| compound | space group | functional | theoretical Eg (direct) [eV] |
|---|---|---|---|
| C10H12As2O4 | P-1 | TASK | 4.788 |